Calculations on H2 adsorbed on a-HfO<sub>2</sub> (6.7 OH nm⁻²) bearing Ru(chd)(CO)<sub>2</sub>* from Ru(chd)(CO)<sub>3</sub> → Ru(chd)(CO)<sub>2</sub>* + CO (A = 1.19 nm² per cell) with r2SCAN+rVV10 (remark: one patch of a glass that a learned potential made) yield a nearest molecule-to-surface H-H distance of 2.27 Å and a q<sub>Bader</sub> of the adsorbed molecule of 0.00 e. With r2SCAN+rVV10, we obtain for H2 adsorbed on a full inhibitor layer of diethyl sulfide (bound by Et2S → C2H5S* + C2H5*; 2.7 per nm²) on bare W(110) (1.48 nm² cell) (remark: the reference surface relaxed to a lower form) a nearest molecule-to-surface H-H distance of 2.65 Å and a q<sub>Bader</sub> of the adsorbed molecule of 0.00 e. With r2SCAN+rVV10, we obtain for tetrakis(dimethylamido)hafnium adsorbed on a full inhibitor layer of aniline (bound by aniline + OH* → C6H6N* + H2O; 3.3 per nm²), less one molecule per cell, on hexagonal La<sub>2</sub>O<sub>3</sub>(0001) surface with a hydroxyl density of 10.0 OH/nm² (A = 1.20 nm² per cell) (remark: the slab has a lower form; the surface has many forms, and lower ones may exist) a nearest molecule-to-surface H-H distance of 2.08 Å, a height of the precursor's Hf relative to the undisturbed layer's topmost non-H atom of 1.8 Å and a q<sub>Bader</sub> of the adsorbed molecule of 0.00 e. With r2SCAN+rVV10, we obtain for H2 adsorbed on disordered RuO2 layer on Ru(0001), with 3.8 OH per nm² (a model of ruthenium's native oxide), carrying the product of MoCl5 → MoCl4* + Cl* (A = 1.57 nm² per cell) (remark: a structure isn't fully relaxed; one patch of a glass that a learned potential made; the precursor's own reaction is doubtful) a nearest molecule-to-surface H-H distance of 2.16 Å and a q<sub>Bader</sub> of the adsorbed molecule of 0.00 e. With r2SCAN+rVV10, we obtain for tetrakis(ethylmethylamido)hafnium adsorbed on TiN(111) fully covered by NH groups sitting where the next N atoms would be (A = 1.47 nm² per cell) a nearest molecule-to-surface H-H distance of 2.02 Å and a q<sub>Bader</sub> of the adsorbed molecule of 0.00 e. Calculations on H2 adsorbed on AlN(0001), with NH2 on three in four of the top Al atoms and NH3 on the rest, carrying the product of Ru(dmbd)(CO)3 → Ru(dmbd)(CO)2* + CO (A = 1.00 nm² per cell) with r2SCAN+rVV10 (remark: the polar slab has an unscreened field; the precursor's own reaction is doubtful) yield a nearest molecule-to-surface H-H distance of 2.48 Å and a q<sub>Bader</sub> of the adsorbed molecule of 0.00 e. With r2SCAN+rVV10, we obtain for H2 adsorbed on amorphous TiO2 with 4.1 OH per nm², carrying the product of Ru(acac)2(CO)2 → Ru(acac)2(CO)* + CO (1.46 nm² cell) (remark: one patch of a glass that a learned potential made) a nearest molecule-to-surface H-H distance of 2.25 Å and a q<sub>Bader</sub> of the adsorbed molecule of 0.01 e. With r2SCAN+rVV10, we obtain for H2 adsorbed on Si(100)-(2×1), with one H on each dimer atom, carrying the product of Si-H* + MoCp2H2 → Si-MoH2(C5H5)* + CpH (A = 1.18 nm² per cell) (remark: the precursor's own reaction is doubtful) a nearest molecule-to-surface H-H distance of 2.69 Å. With r2SCAN+rVV10, we obtain for H2 adsorbed on a full inhibitor layer of 1-hexyne (bound by BuCCH → C6H9* + ½ H2; 6.3 per nm²) on bare Ru(0001) surface (A = 1.57 nm² per cell) a nearest molecule-to-surface H-H distance of 2.62 Å and a q<sub>Bader</sub> of the adsorbed molecule of 0.00 e.